First-principles data

rhombohedral TiNb3CN3 in R3m, (11-20) surface plane, film thickness 7.7 Å | DFT (PBEsol) | average DOS within approximately ±0.2 eV of the Fermi level: 0.414 states/eV per atom
cubic Ba2AuCu in Fm-3m, (110) surface plane, film thickness 5.5 Å | DFT (PBEsol) (remark: doubtful) | average DOS within approximately ±0.2 eV of the Fermi level: 0.908 states/eV per atom
orthorhombic hafnium monoboride in Cmcm | hybrid DFT (HSE06) | average DOS within approximately ±0.2 eV of the Fermi level: 0.321 states/eV per atom | Fermi-surface average of vF: 6.565 10⁵ m/s
tetragonal Sc2Ti2Sn2N in I4/mmm, (001) surface plane, film thickness 14.7 Å | hybrid DFT (HSE06) | average DOS within approximately ±0.2 eV of the Fermi level: 0.489 states/eV per atom
tetragonal Ti4Pd in I4/mmm | DFT (r2SCAN) | average DOS within approximately ±0.2 eV of the Fermi level: 1.278 states/eV per atom
orthorhombic Zr2InN in Cmcm, (001) surface plane, film thickness 6.9 Å | r2SCAN+SOC | average DOS within approximately ±0.2 eV of the Fermi level: 0.647 states/eV per atom
orthorhombic NbPtGe in Pnma, (010) surface plane, film thickness 5.9 Å | v2-sregTM | average DOS within approximately ±0.2 eV of the Fermi level: 0.769 states/eV per atom
Y8Ag2Ga in C2/m, (110) surface, 9.8 Å film | SCAN+rVV10 | average DOS within approximately ±0.2 eV of the Fermi level: 1.246 states/eV per atom